Calculated properties

Task: estimate the r²SCAN result for an O atom (neighbours Ga at 1.85 Å (which has 4 O), Ga at 1.87 Å (4 O), Ga at 1.92 Å (4 O); 3.99 Å from the defect) at an O vacancy (charge +2; the missing O was bonded to 2 Ga and 1 Zn; nearest metals Ga at 2.1 Å, Zn at 2.1 Å, Ga at 2.5 Å, Zn at 2.8 Å and Ga at 3.1 Å) in amorphous Ga-Zn oxide (Ga:Zn = 2:1) (remark: such values missed their lab check; a learned potential made the glass; includes a lasting rearrangement of the glass).
Answer: C_Q(¹⁷O) 5.53 MHz and asymmetry parameter η of the electric field gradient tensor 0.33